DFT results

crystal & symmetry & case & method & remark & result \\
\hline
Co₄FeMn₂Ni₅ & Pmm2, #25 & - & MACE-MPA-0 (machine-learned potential) & - & VRH shear modulus G 96.52 GPa; Young's modulus (Voigt–Reuss–Hill average) 245.5 GPa; ν (Hill average) 0.272; longitudinal acoustic velocity (polycrystalline average) 6.024 km/s; transverse acoustic velocity vT in polycrystalline form 3.374 km/s; elastic Debye temperature θD 497.6 K \\
AuIn₂Ni & P3m1, #156 & - & LDA & - & calculated band-gap energy 0.00 eV \\
CH₇N₇O₄ & Pc, #7 & at 2 GPa & LAK & doubtful & harmonic mean of the directional hole effective masses 4.013 m0 \\
NiO₄V & P2/c, #13 & -1.5% uniaxial strain along [010] & PBEsol & - & DOS near EF (about ±0.4 eV) 0.437 states/eV per atom; spin polarization near EF 32.71 %; largest local spin magnetic moment μ_spin 0.581 μ_B; strain energy 1.558 meV atom⁻¹; stress along the uniaxial loading direction (positive for tension) -3.554 GPa \\